Calculated properties

compound; space group; system; functional; remark; result
In5P2As2Sb; Cm; point defect Mg_In (next to 2 As and 2 P), 1 in 15; DFT-r2SCAN; -; substitution energy E_sub -0.14 eV
Ta3MoAs3P; Cm; -; DFT-HSE06; -; electronic DOS in a window of about ±0.4 eV centered on the Fermi energy 0.312 states/eV per atom
potassium hexachloroniobate(IV); P-3m1; (0001) surface, 11.3 Å film; DFT (LDA); doubtful: it includes the strain energy of another functional's geometry; E_surf 0.09 J m⁻²
NaYSSe; R3m; (11-20) surface, 8.0 Å film; DFT (LDA); -; ionisation energy 5.02 eV
LaIrSbO6; P312; -; DFT-PBEsol; without LO-TO splitting; highest optical phonon frequency at Γ 670 1/cm
Cu2SiS3; -; (010)-oriented film, about 11 Å thick (on the ordered crystal's own axes); DFT-r2SCAN; -; ionisation energy 4.70 eV
scandium bismuth oxide (ScBiO4); Cmmm; point defect Hf_Sc, 1 in 4; SG4; -; "calculated largest gap near EF 1.991 eV; calculated ε(lowest unoccupied) − ε(highest occupied) 0.000 eV"
iridium rhodium zinc silicide (IrRhZn4Si2); P-6m2; (11-20) surface, 10.1 Å film; SOGGA; doubtful: the cell's symmetry or starting geometry may have kept it from a lower structure; vacuum work function 4.78 eV
calcium chromium oxide (Ca2Cr3O8); C2/m; -; DFT-HSE06; -; total magnetic moment per atom 0.46 Bohr magnetons per atom
titanium disulfide; -; atomically thin sheet; HSEsol; -; ionisation energy 6.19 eV
cadmium gallium hafnium oxide (CdGa2HfO6); P-3m1; -; HSEsol; -; calculated band gap 2.64 eV
titanium platinum antimonide (Ti10PtSb5); I422; -; OFR2; -; electronic DOS in a window of about ±0.4 eV centered on the Fermi energy 0.898 states/eV per atom
cobalt pyroborate; P-1; -; r2SCAN+rVV10; -; "calculated largest gap near EF 1.452 eV; calculated ε(lowest unoccupied) − ε(highest occupied) 1.452 eV"
AgBSe2; P-1; atomically thin sheet, 2 layers; N12-SX; -; "calculated lowest direct bandgap 2.191 eV; directional harmonic mean hole mass ⟨1/mh*⟩⁻¹ 1.730 m_0"
rubidium palladium phosphide (Rb2PdP2); Cmcm; (100) surface, 13.0 Å film; MS0; -; electron affinity χ 1.63 eV
TaNi2Te3; P21/m; -; r2SCAN+D3(BJ); -; electronic DOS in a window of about ±0.4 eV centered on the Fermi energy 0.520 states/eV per atom
W3Se2Te4; P3m1; point defect Sb_Se (site 2 of 2), 1 in 8; DFT-HSE06; -; "calculated largest gap near EF 0.787 eV; calculated ε(lowest unoccupied) − ε(highest occupied) 0.000 eV"
YPd6Al intermetallic; P4/mmm; -; N12; -; electronic DOS in a window of about ±0.4 eV centered on the Fermi energy 0.655 states/eV per atom
Ga2V2O7; C2/m; (110) surface, 9.7 Å film; HISS; -; total magnetic moment per atom 0.18 Bohr magnetons per atom
CoPt2Ni intermetallic; I4/mmm; (100) surface, 9.4 Å film; DFT-HSE06; doubtful: the cells may be in different spin or electronic states, so their differences needn't come from the stated change; vacuum work function 4.73 eV
Zr6AuSn intermetallic; Pm-3; point defect Sb_Sn, 1 in 4; SevenNet-l3i5 (machine-learned potential); -; substitution energy E_sub -0.38 eV
hexagonal palladium monotelluride; -; point defect Bi_Pd, 6.25% Bi; MS1; -; electronic DOS in a window of about ±0.4 eV centered on the Fermi energy 0.517 states/eV per atom
BaSI; C2/m; -; PET-OMat-S (machine-learned potential); -; formation enthalpy -1.67 eV atom⁻¹
Np2Ni2In intermetallic; P4/mbm; (100) surface, 7.0 Å film; LDA+SOC; not the ground state; total magnetic moment per atom 1.22 Bohr magnetons per atom